Calculated properties

monoclinic ordered LaAlTe₀.₅Se₁.₅ in Pm
functional: r²SCAN
mean first-shell distance at the Al site: 2.529 Å

monoclinic Y₂CoAl₃ in Cm
functional: r²SCAN
mean first-shell distance at the Al site: 2.483 Å

Al5N2PSbAs in Cm
functional: GGA-PBEsol
mean first-shell distance at the Al site: 2.101 Å

monoclinic ZnInAl₃ in Cm
functional: GGA-PBEsol
mean first-shell distance at the Al site: 2.721 Å